crystal, symmetry, theory, remark, energy of mixing from Au8CuSn2 and Ag8CuSn2 in the C2/m structure [meV/atom]
monoclinic Ag₇AuCuSn₂, Cm, SG4, doubtful: it includes the strain energy of another functional's geometry, -10.33